r2SCAN gives an In atom (with a share of the trapped electrons; neighbours O at 2.04, 2.14, 2.32 and 2.46 Å; nearest metal In at 2.84 Å; 3.39 Å from the defect) at interstitial H (charge -1; as a hydroxyl; nearest metals Ga at 2.3 Å, Ga at 2.3 Å, Zn at 2.4 Å, Zn at 2.5 Å and In at 3.2 Å) in melt-quenched amorphous InGaZnO4 (quench rate 270 K/ps) (remark: such values missed their lab check, which had only other elements; a learned potential made the glass; metals trap two of the electrons, and in HSE06 such forms are almost never as stable as charge +1; includes a lasting rearrangement of the glass) a quadrupole coupling C_Q of ¹¹⁵In of -330 MHz and a field-gradient asymmetry η of 0.82.